Calculated properties

Co7Ni2 (P-31m), Cu at infinite dilution; r2SCAN meta-GGA; copper heat of solution 0.27 eV; heat of solution of copper at its solubility limit 0.27 eV; Cu solute misfit volume ΔV 1.2 Å3; ΔH_sol(saturation) − ΔH_sol(elemental reference) 0.00 eV
Fe2As (diiron arsenide) (P4/nmm), Cu at infinite dilution; r2SCAN meta-GGA; copper heat of solution 0.01 eV; heat of solution of copper at its solubility limit 0.01 eV; Cu solute misfit volume ΔV 0.3 Å3; ΔH_sol(saturation) − ΔH_sol(elemental reference) 0.00 eV
Sc3Si5 (P-62m), dilute Cu solute; DFT (PBEsol); copper heat of solution -0.21 eV; heat of solution of copper at its solubility limit 0.28 eV; Cu solute misfit volume ΔV 2.2 Å3
Ti4GaN2 (Cmcm), dilute Cu solute; r2SCAN meta-GGA; copper heat of solution 0.03 eV; heat of solution of copper at its solubility limit 0.03 eV; Cu solute misfit volume ΔV -2.5 Å3; ΔH_sol(saturation) − ΔH_sol(elemental reference) 0.00 eV
HfTiC2 (R-3m), Cu at infinite dilution; r2SCAN meta-GGA; copper heat of solution 1.86 eV; heat of solution of copper at its solubility limit 1.86 eV; Cu solute misfit volume ΔV 9.6 Å3; ΔH_sol(saturation) − ΔH_sol(elemental reference) 0.00 eV
Ta4C2N (R-3m), Cu at infinite dilution; r2SCAN meta-GGA; copper heat of solution 1.49 eV; heat of solution of copper at its solubility limit 1.49 eV; Cu solute misfit volume ΔV -1.5 Å3; ΔH_sol(saturation) − ΔH_sol(elemental reference) 0.00 eV
W7Mo (R-3m), Cu at infinite dilution; r2SCAN meta-GGA; copper heat of solution 1.41 eV; heat of solution of copper at its solubility limit 1.41 eV; Cu solute misfit volume ΔV -3.0 Å3; ΔH_sol(saturation) − ΔH_sol(elemental reference) 0.00 eV
V2B3 (Cmcm), Cu at infinite dilution; r2SCAN meta-GGA; copper heat of solution 1.53 eV; heat of solution of copper at its solubility limit 1.53 eV; Cu solute misfit volume ΔV 0.2 Å3; ΔH_sol(saturation) − ΔH_sol(elemental reference) 0.00 eV